First-principles data

* Cd4Zn2S5Se (P3m1), Au substituting for Cd (site 1 of 4), 1 in 12: r²SCAN (remark: doubtful: the moment doesn't fit the electron count, so bands are partly filled on this k-mesh) net magnetic moment of the simulation cell (spin only) 0.556 μB, max. atomic spin moment ms 0.120 μB
* La3CrAlS7 (P6_3, hexagonal), neutral sulfur interstitial (S_i), simulation box of 24 atoms: r²SCAN (remark: doubtful: the cells may differ in a second way, such as a distortion that only some of them made, so their differences needn't come from the stated change) theoretical energy separation between the highest filled and lowest empty states 0.361 eV
* Ti4Co16Cu3Ni (P-43m): PBEsol crystallographic density Dx 8.359 g cm⁻³, avg. NN distance rNN 2.421 Å, lattice parameter a 6.502 Å, mean interatomic distance between copper and its 16 nearest neighbouring atoms 2.730 Å, mean interatomic distance between nickel and its 16 nearest neighbouring atoms 2.710 Å
* MgSc5Zn4 (P4/mmm, tetragonal), (101) slab, d_slab = 9.7 Å: PBEsol vacuum work function 3.66 eV
* HgZnS2 (Cm, monoclinic): Stillinger-Weber (force field) minimum optical phonon frequency ω_min at the Γ point (imaginary modes negative) 57.68 cm⁻¹
* CuTlTe2 (Fdd2, orthorhombic): SevenNet-l3i5 (machine-learned potential) mean atomic volume 32.2 Å3/atom
* Fe9Al2Ga (Immm): PET-OMat-S (machine-learned potential) bulk modulus K 123 GPa
* MgYCu (P-62m, hexagonal), lutetium-on-yttrium substitution (Lu_Y), 16.7% Lu-doped: WC density of electronic states g(E) within roughly 0.4 eV on either side of the Fermi level 0.828 states/eV per atom
* Ti4C3Bi (P63/mmc), N substituting for C (site 1 of 2), 16.7% N: WC density of electronic states g(E) within roughly 0.4 eV on either side of the Fermi level 0.505 states/eV per atom
* InAlPAs (Cm, monoclinic), (010) slab, d_slab = 8.2 Å: HSE06 avg. NN distance rNN 2.417 Å, film thickness measured between the outermost atomic centers 6.810 Å, smallest interatomic separation 2.319 Å
* Ti3Ru2Sn3 (P-62m, hexagonal), (10-10) slab, d_slab = 18.8 Å: AM05 vacuum work function 3.77 eV
* Cu4GaTe5 (R3m, rhombohedral), (11-20) slab, d_slab = 8.3 Å: HSE06 theoretical Eg 0.00 eV
* FeF2 (C2/m), (100) surface, 7.7 Å film: PBEsol (remark: not the ground state) magnetic moment per atom 1.33 Bohr magnetons per atom
* B5PAs3Sb (R3m, rhombohedral): PBEsol minimum optical phonon frequency ω_min at the Γ point (imaginary modes negative) 82.41 cm⁻¹
* Zr2SnWS6Se2 (Cm, monoclinic): rev-vdW-DF2 density of electronic states g(E) within roughly 0.4 eV on either side of the Fermi level 0.369 states/eV per atom, excess enthalpy over a mechanical mixture of Pm ZrSnS3Se and Pm ZrWS3Se 3.799 meV per atom
* SrLa3Ti4O12 (Pmm2, orthorhombic), neutral lanthanum monovacancy (V_La) (site 1 of 3), pure-element reservoirs, 40-atom supercell: HSE06 (remark: doubtful: it includes the strain energy of another functional's geometry) ΔEf 1.34 eV
* FeIn2Se4 (iron indium selenide) (I-42m, tetragonal), (101) slab, d_slab = 10.3 Å: LDA magnetic moment per atom 0.57 Bohr magnetons per atom
* FeIrRhPd (P4mm, tetragonal), neutral iron monovacancy (V_Fe), simulation box of 32 atoms: PBEsol density of electronic states g(E) within roughly 0.4 eV on either side of the Fermi level 1.187 states/eV per atom, spin polarization P close to the Fermi level 1.31 %, net magnetic moment of the simulation cell (spin only) 2.921 μB, max. atomic spin moment ms 2.643 μB
* TlSnCl3 (thallium tin trichloride) (R3c, rhombohedral), neutral thallium monovacancy (V_Tl), simulation box of 30 atoms: HSE06 theoretical max. energy gap near EF 1.792 eV, theoretical energy separation between the highest filled and lowest empty states 0.000 eV
* Y5SiSe5 (P-1, triclinic): LDA density of electronic states g(E) within roughly 0.4 eV on either side of the Fermi level 0.216 states/eV per atom
* TiMo3, slab model of the (010) surface, slab thickness ca. 9 Å, Miller indices {110} in the underlying cubic lattice, Al substitution at the outermost Ti positions: PBEsol vacuum work function 4.66 eV
* Ag3Cd2BiO6 (C2/m, monoclinic): r²SCAN lattice parameter a 5.834 Å, lattice parameter b 10.14 Å, cell parameter along the c axis 6.687 Å
* Ba2C2Cl (C2/c, monoclinic): r²SCAN mean interatomic distance between chlorine and its 6 nearest neighbouring atoms 3.333 Å
* Pt2Ag3 (I4/mmm), (101) surface, 5.5 Å film: HSE12 (remark: doubtful: it includes the strain energy of another functional's geometry) surface formation energy 1.29 J m-2